- barium scandium gold telluride (BaScAuTe₃) (space group Cmcm), (110) facet, thickness t = 8.3 Å: PBEsol mean distance to the nearest neighbour 2.828 Å, distance between the film's outermost nuclei 6.918 Å, shortest distance between two atoms 2.635 Å